First-principles data

Q: What does PBEsol give for Ta3NiSi4 [Pm] (-1.5% biaxial strain in the (001) plane) (remark: doubtful: the average over energy may be far from the value at the Fermi level itself, and can even change the other way)?
A: The density of states within about 0.2 eV of the Fermi energy is 0.411 states/eV per atom.

Q: What does PBE give for L12 Ag3Au [Pm-3m, No. 221]?
A: The density of states within about 0.2 eV of the Fermi energy is 0.255 states/eV per atom, the mean Fermi velocity ⟨vF⟩ is 10.90 10⁵ m/s, the GH is 30.08 GPa, the E_VRH is 82.42 GPa, the elastic stiffness constant C11 is 128.4 GPa and the elastic stiffness constant C12 is 94.51 GPa.

Task: estimate the LDA result for Ca2MgPdZn [Imm2, No. 44].
Answer: density of states within about 0.2 eV of the Fermi energy 0.593 states/eV per atom

Task: estimate the AM05 result for ZrN [P63/mmc, No. 194] (+0.75% uniaxial strain along [11-20]).
Answer: density of states within about 0.2 eV of the Fermi energy 0.255 states/eV per atom